DFT results

hexagonal AlZn$_3$V$_3$ in No. 176 / r²SCAN / formation enthalpy: -0.1 eV per atom
tetragonal RhCoTi$_2$ in No. 123 / r²SCAN / cobalt site moment: 1.59 μ_B / rhodium site moment: 0.20 μ_B